Simulation summary

| Crystal | Symmetry | Theory | Result |
|---|---|---|---|
| barium bismuth rhodium oxide (Ba2BiRhO6) | No. 225 | r2SCAN | avg. Bader charge (Ba) 1.60 e; avg. Bader charge (Bi) 2.05 e; avg. Bader charge (Rh) 1.76 e; avg. Bader charge (O) -1.17 e |
| Y2HfP3 | I4/mmm | r2SCAN | avg. Bader charge (Y) 1.79 e; avg. Bader charge (Hf) 1.91 e; avg. Bader charge (P) -1.83 e |
| Li2GaBO4 | No. 82 | r2SCAN | avg. Bader charge (Li) 0.89 e; avg. Bader charge (Ga) 1.90 e; avg. Bader charge (B) 2.42 e; avg. Bader charge (O) -1.53 e |
| La4PdTe3 | P2/c | r²SCAN+rVV10 | avg. Bader charge (La) 1.51 e; avg. Bader charge (Pd) -1.86 e; avg. Bader charge (Te) -1.40 e |